{"formula": "SrLaInO4", "sg": "I4mm", "xc": "GW (G0W0 from PBE)", "calculated band gap [eV]": 4.43}
{"formula": "trigonal NaLiSn4O6", "sg": "P-3m1", "xc": "PBE", "calculated band gap [eV]": 0.00}